Simulation summary

| Formula | Symmetry | System | Functional | Work function [eV] |
|---|---|---|---|---|
| (112)-oriented orthorhombic In2PdLa surface | Cmcm | - | DFT (r2SCAN) | 3.7 |
| (001)-oriented orthorhombic PdZrSi surface | Pnma | - | DFT (r2SCAN) | 4.2 |
| YTa2N4 | Pnma | (001) surface | DFT (r2SCAN) | 3.0 |
| (041)-oriented orthorhombic Ir7Fe5 surface | Cmmm | - | DFT (r2SCAN) | 4.8 |